Calculated properties

Calculations on interstitial Ar diffusion in bixbyite indium oxide (path: the lowest for long-range travel, charge 0) with HSE06 (remark: not checked against measurements) yield a lowest eigenvalue of the saddle-point elastic dipole tensor relative to the orientation-averaged ground state (positive for lattice expansion) of -10.2 eV, a middle principal value of the elastic dipole difference between the transition state and the orientational average of the ground state, positive for expansion of 6.0 eV and a maximum eigenvalue of the elastic dipole difference P_saddle − ⟨Pgs⟩, with ⟨ ⟩ the average over orientations (positive = expansive) of 8.9 eV.

Calculations on fluorinated wz-ZnO(10-10) (11.9 F/nm²) with adsorbed O3 (associative (non-dissociative) adsorption at 0.75 nm⁻²) with HSE06-D3//r2SCAN+rVV10 (remark: not checked against measurements; the surface is metastable, as it has a lower form) yield a binding energy to the surface (negative if bound) of -0.18 eV.

Calculations on a vacancy of Al next to interstitial H in α-Al2O3 (R-3c) (in its lowest form at each charge) with HSE06 (remark: the spin is unsure; not checked against measurements) yield an acceptor level (−/0) above Ev of 1.37 eV, a dε(0/-1)/dP, referenced to the VBM of 1 meV/GPa and a pressure dependence of the (0/-1) level depth below EC, d(EC − ET)/dP of 50 meV/GPa.

Calculations on an O atom (bonded to 2 Ga and 2 Zn; to 2 Ga and 1 Zn without the defect; 3.15 Å from the defect) at interstitial H (charge +1; as a hydroxyl; nearest metals Zn at 2.5 Å, Ga at 2.5 Å, Zn at 2.5 Å, Ga at 2.7 Å and Zn at 3.0 Å) in amorphous InGaZnO4 of low density (5.53 g/cm³) with r2SCAN (remark: such values missed their lab check; a learned potential made the glass; the sign means little, as η is near 1) yield an electric quadrupole coupling constant C_Q of the O-17 nucleus of 4.15 MHz and a quadrupolar asymmetry parameter ηQ of 0.94.